First-principles data

solid Os(C9H5F3N3)2(CO)2 (C9H5F3N3 has SMILES FC(F)(F)c1cc(-c2ccccn2)[n-]n1), molecular crystal, SG P2/c, 4 f.u./primitive cell, disordered structure treated as ordered / rev-vdW-DF2 / mean Os-C bond length 1.889 Å / mean Os-N bond length 2.109 Å / shortest intermolecular N···H distance 2.25 Å / shortest intermolecular O···H distance 2.23 Å / shortest intermolecular O···N distance 2.88 Å / shortest intermolecular Os···F distance 4.20 Å
solid-phase Os3(CO)10H2, molecular solid crystallizing in P-1, primitive cell containing 2 formula units / rev-vdW-DF2 / mean Os-C bond length 1.922 Å / mean Os-Os bond length 2.853 Å / mean bridged Os–Os separation 2.703 Å / shortest intermolecular O···C distance 3.03 Å / nearest O–O distance between neighbouring molecules 2.97 Å / shortest intermolecular O···H distance 2.68 Å